{"formula": "amorphous multicomponent oxide with In, Ga and Zn cations in a mole ratio of 2:1:3", "case": "O atom (bonded to 4 In; 2.99 Å from the defect) at interstitial H (charge +1; as a hydroxyl; nearest metals Zn at 2.5 Å, Zn at 2.5 Å, Zn at 2.6 Å, In at 2.7 Å and In at 3.2 Å)", "xc": "r²SCAN", "remark": "such values missed their lab check; a learned potential made the glass; includes a lasting rearrangement of the glass", "quadrupole coupling C_Q of ¹⁷O [MHz]": 2.68, "field-gradient asymmetry η": 0.14}
{"formula": "surface reaction Zr(CH3)Br3* → ZrBr3* + CH3* over Al-terminated D0_23-ZrAl3(110)", "xc": "harmonic transition-state theory on optB88-vdW//rev-vdW-DF2", "remark": "the same calculation in rev-vdW-DF2 missed its lab check on barriers; the saddle has no imaginary mode on a rigid slab", "log10 of the forward rate constant in s⁻¹ (200 °C)": 7.2, "log10 of the forward rate constant in s⁻¹ (300 °C)": 8.4, "log10 of the forward rate constant in s⁻¹ (400 °C)": 9.2, "log10 of the backward rate constant in s⁻¹ (300 °C, per site at unit coverages)": 10.5}
{"formula": "cubic BP", "case": "tungsten in an interstitial position, neutral", "xc": "r²SCAN + T-matrix and Boltzmann transport", "remark": "this method missed its lab check; rough, as a distortion around the defect is nearly unstable; its structure depends on the supercell's size", "lattice thermal conductivity at 300 K (1e17 defects/cm³) [W/(m K)]": 460, "lattice thermal conductivity at 300 K (1e18 defects/cm³) [W/(m K)]": 387, "lattice thermal conductivity at 300 K (1e19 defects/cm³) [W/(m K)]": 212, "lattice thermal conductivity at 300 K (1e20 defects/cm³) [W/(m K)]": 64.5}
{"formula": "reaction Ni(CH2CHCH2)(Cp)* → Ni(CH2CHCH2)* + (Cp)* on Ni/Si-terminated NiSi(111) precovered with 2.6 N(CH3)2 per nm²", "case": "1.16 nm² cell", "xc": "rev-vdW-DF2", "remark": "this method missed its lab check on clean surfaces' barriers; the barrier may be too high, as the path starts above the reactants' lowest state; the layer rearranges into a higher form than its reference, and a lower one may exist; any barrier to entering the layer is left out", "energy of the transition state relative to the gas-phase reactant [eV]": -0.49}